Calculated properties

## ordered Cd0.2Zn0.8S [R3m]
PET-MAD-S 1.6 (machine-learned potential) results
V/N: 20.7 Å³/atom

## KAgTe [P4/nmm], +1.5% uniaxial strain along [100]
GGA-PBEsol results
V/N: 29.5 Å³/atom

## In2PSb [P-4m2]
SevenNet-0 (machine-learned potential) results
V/N: 31.3 Å³/atom

## Re2CoGa [Fm-3m]
GGA-PBEsol results
V/N: 13.1 Å³/atom